rev-vdW-DF2 run on Hf3SSeTe4 [P3m1, no. 156], P = 8 GPa finished: DOS near E_F (about ±0.2 eV) = 0.312 states/eV per atom
GW (G0W0 from PBEsol) run on Ag2TlNbO4 [I-42m, no. 121], constrained to the Na2TlNbO4 lattice finished: calculated smallest direct gap = 3.277 eV